Simulation summary

ωB97M(2)//PBE0-D3(BJ) run on the gas-phase reaction RuI4 → RuI3 + I (remark: not checked against measurements) finished: bond dissociation enthalpy at 298 K = 200.1 kJ/mol
PBE0-D3(BJ) run on gas-phase reaction V(NCO)4 → V(NCO)3 + NCO (remark: not checked against measurements) finished: bond dissociation enthalpy at 298 K = 320.6 kJ/mol, reaction entropy at 298 K and 1 bar = 157 J/(mol K)
PBE0-D3(BJ) run on gas-phase reaction BCl2(NHtBu) → BCl2 + NHtBu (remark: not checked against measurements) finished: bond dissociation enthalpy at 298 K = 526.1 kJ/mol, reaction entropy at 298 K and 1 bar = 198 J/(mol K)
ωB97M-V//PBE0-D3(BJ) run on gas-phase reaction Ti(NiPr2)(OMe)3 → Ti(OMe)3 + NiPr2 (remark: not checked against measurements; unsure, as CCSD(T) disagrees) finished: bond dissociation enthalpy at 298 K = 277.5 kJ/mol, Gibbs energy change on reaction at 298 K and 1 bar = 210 kJ/mol, Gibbs energy change on reaction at 500 K and 1 bar = 161 kJ/mol, Gibbs energy change on reaction at 700 K and 1 bar = 114 kJ/mol
r2SCAN-D4//PBE0-D3(BJ) run on gas-phase reaction GeMe2F2 → GeMe2F + F finished: bond dissociation enthalpy at 298 K = 550.1 kJ/mol
ωB97M(2)//PBE0-D3(BJ) run on the gas-phase reaction B(NMe2)(OH)2 → B(OH)2 + NMe2 (remark: not checked against measurements) finished: bond dissociation enthalpy at 298 K = 492.1 kJ/mol
CCSD(T)//PBE0-D3(BJ) run on gas-phase reaction GeH3Et → GeH2Et + H finished: bond dissociation enthalpy at 298 K = 357.6 kJ/mol
r2SCAN-D4//PBE0-D3(BJ) run on gas-phase reaction SnH3(NiPr2) → SnH3 + NiPr2 (remark: not checked against measurements) finished: bond dissociation enthalpy at 298 K = 215.3 kJ/mol
CCSD(T)//PBE0-D3(BJ) run on gas-phase reaction MoCl6 → MoCl5 + Cl finished: bond dissociation enthalpy at 298 K = 112.0 kJ/mol
r2SCAN-D4//PBE0-D3(BJ) run on the gas-phase reaction GeH2Cl2 → GeH2Cl + Cl finished: bond dissociation enthalpy at 298 K = 392.2 kJ/mol
PBE0-D3(BJ) run on gas-phase reaction Ni(CO)3 → Ni(CO)2 + CO (remark: this method missed its lab check) finished: bond dissociation enthalpy at 298 K = 141.9 kJ/mol, reaction entropy at 298 K and 1 bar = 150 J/(mol K)
ωB97M-V//PBE0-D3(BJ) run on gas-phase reaction Mo(iPrCp)2H2 → Mo(iPrCp)H2 + iPrCp (remark: not checked against measurements; unsure, as CCSD(T) disagrees; a ground state's spin is unsure) finished: bond dissociation enthalpy at 298 K = 483.8 kJ/mol, Gibbs energy change on reaction at 298 K and 1 bar = 404 kJ/mol, Gibbs energy change on reaction at 500 K and 1 bar = 349 kJ/mol, Gibbs energy change on reaction at 700 K and 1 bar = 293 kJ/mol